Simulation summary

[WC] Ga2S3 (gallium sesquisulfide) [Cm], (010) face, 5.5 Å thick layer (remark: doubtful: it includes the strain energy of another functional's geometry): surface energy = 0.57 J/m²
[hybrid DFT (HSE06)] AgInSe2 [Pna21], (010) surface, 4.3 Å film: surface energy = 0.26 J/m²
[DFT (PBEsol)] Hf2Mo3Si4 [P2_1/c]: calculated band gap = 0.00 eV
[vdW-DF-cx] SrNiF4, film with its surfaces parallel to the (010) planes, thickness: approx. 7 Å, indexing: ordered cell, substitution: H for outermost F: ionization energy = 4.95 eV
[SG4] MgZrSe2 [P6_3/mmc] (remark: doubtful: the gap is so narrow that the bands may be inverted): electron effective mass = 0.57 electron masses
[DFT (r2SCAN)] Sc6RuTeSe [P-6]: calculated band gap = 0.00 eV
[HISS+SOC] BaMgBiF [P4/nmm], (100) face, 9.3 Å thick layer: ionization energy = 3.27 eV
[DFT (PBEsol)] AlGeP [P3m1], (11-20) face, 9.8 Å thick layer: electron affinity = 4.78 eV
[DFT (PBEsol)] TiTa2 [I4/mmm], (110) surface, 13.9 Å film: density of states within about 0.2 eV of the Fermi level = 1.577 states/eV per atom
[HISS] Ge5Si4C [R3m]: density of states within about 0.2 eV of the Fermi level = 0.022 states/eV per atom
[DFT (PBEsol)] In2Al3Sb5 [Imm2], (010) surface, 11.1 Å film: calculated smallest direct gap = 1.076 eV
[hybrid DFT (HSE06)] Ta2Ru [P4/mmm]: calculated band gap = 0.00 eV
[rev-vdW-DF2] Mo3ReS6Te2 [Pmm2]: density of states within about 0.4 eV of the Fermi level = 0.264 states/eV per atom
[PET-OMAD-S (machine-learned potential)] La2Pt3InSi4 [P-4m2], neutral Pt-on-Si antisite defect (site 2 of 3), vs. pure elements, 30 atoms/cell: formation energy = 1.20 eV
[hybrid DFT (HSE06)] TaNb3Al12 [P2/m], neutral Ta-on-Al antisite defect (site 3 of 6), periodic cell with 32 atoms: density of states within about 0.4 eV of the Fermi level = 0.206 states/eV per atom
[ωB97X] Ti4FeRu3Al8 [P-43m] (remark: doubtful: it includes the strain energy of another functional's geometry): energy of mixing from TiRuAl2 and TiFeAl2 in the F-43m structure = 1.559 meV/atom
[DFT (r2SCAN)] Sr4O3 [P-43m]: shear modulus (Hill average) = 13.89 GPa, Young's modulus (Hill average) = 37.73 GPa, elastic constant C11 = 53.04 GPa, elastic constant C12 = 40.20 GPa, elastic constant C44 = 23.12 GPa, Poisson's ratio (Hill average) = 0.359
[DFT (r2SCAN)] TaNb5Ir2 [P-4m2], neutral Ir-on-Ta antisite, 32-atom cell: density of states within about 0.4 eV of the Fermi level = 0.713 states/eV per atom
[WC] MgCdSTe [R3m], Ag substitutional on Cd (next to 1 S and 3 Te), 1/8 substitution (remark: doubtful: the moment doesn't fit the electron count, so bands are partly filled on this k-mesh): net spin moment of the cell = 0.556 μB, largest spin moment on one atom = 0.131 μB
[PBEsol+DMFT] PtPd2Ni5 [Pmm2]: largest lasting moment of a d shell in the paramagnet = 0.535 μB, largest instantaneous moment of a d shell = 1.061 μB
[PET-OMat-S (machine-learned potential)] LaYGa2 [P4/mmm], (110) surface, 20.5 Å film: surface energy = 0.87 J/m²
[MACE-MPA-0 (machine-learned potential)] Sc3As2Se [C2/m], Ge substitutional on As, 1/10 substitution: substitution energy = 1.18 eV
[hybrid DFT (HSE06)] Pt5Au4 [I4/mmm], (100) face, 8.5 Å thick layer: calculated band gap = 0.00 eV
[DFT (PBEsol)] BaSr2Mg2In2 [R-3m], (11-20) face, 13.0 Å thick layer: surface energy = 0.66 J/m²
[r2SCAN+D3(BJ)] Sb4S2SeTe3 [Cm], sheet, 1 layer: hole mass (harmonic mean over directions) = 0.727 m_e
[DFT (PBEsol)] Ag2HPS4 [P1], Si substitutional on P, 1/4 substitution: substitution energy = -0.58 eV
[PBEsol+DMFT] MgCu2O3 [Pmmn], F substituting for O (5-fold site), 16.7% F: largest lasting moment of a d shell in the paramagnet = 0.850 μB, largest instantaneous moment of a d shell = 0.938 μB
[PET-OMAD-S (machine-learned potential)] Mo2P3As [Cm], (010) face, 9.4 Å thick layer: surface energy = 2.22 J/m²
[hybrid DFT (HSE06)] Ba2Rh [P-3m1], (11-20) face, 8.8 Å thick layer: calculated band gap = 0.00 eV
[HSEsol] Rh16Al15Sb [Fm-3m]: density of states within about 0.4 eV of the Fermi level = 0.353 states/eV per atom
[optB88-vdW] Ba4GaO [Pmn2_1], (100) face, 10.6 Å thick layer (remark: doubtful: it includes the strain energy of another functional's geometry): surface energy = 0.50 J/m²
[HSEsol] Sc2TaBC [C2]: volume = 15.1 Å³ per atom